First-principles data

Q: What does DFT (LDA) give for a (010) film of PbTe (about 8 Å thick)?
A: The ionization energy is 4.90 eV.